Calculated properties

crystal  symmetry  functional  result
Sn4Ge2SbAs3  P3m1  DFT-r2SCAN  net spin moment 0.00 μ_B/atom
K2CaSc2S5  R3m  r2SCAN+rVV10  atomic volume 23.0 Å^3/atom
potassium calcium zirconium fluoride KCaZr2F11  P-1  DFT-r2SCAN  atomic volume 16.5 Å^3/atom
K2LiFeCl6  Fm-3m  r2SCAN+U  maximum atomic magnetic moment μ_max 4.07 μB; saturation magnetisation μ_0M_s 0.00 T; energy change from FM to the most stable non-FM ordering -10.1 meV per magnetic atom
LiInGeSe4  I-4  r2SCAN+rVV10  atomic volume 26.7 Å^3/atom
barium iron oxide Ba3FeO5  I422  DFT-r2SCAN  mass density 5.82 g/cm3; formation energy ΔEcp relative to the most competing phases -13 meV/atom; E_coh 5.30 eV atom⁻¹
defect chalcopyrite ZnGa2S4  I-4  DFT-r2SCAN  modulus of elasticity in shear 31.9 GPa; Young's modulus E 79 GPa
CoCrN2  P-4m2  DFT-r2SCAN  net spin moment 0.21 μ_B/atom